DFT results

N12 predicts that the point defect V_W (q = 0) (next to 2 Se, 4 Te and 2 W) in a sheet of ordered WSe0.5Te1.5 (36-atom cell, from the pure elements) (remark: doubtful: it includes the strain energy of another functional's geometry) has a ΔEf of 2.58 eV.
r²SCAN+D3(BJ)-ATM gives Sr5Si4 (space group C2/m) a formation energy of -0.51 eV/atom.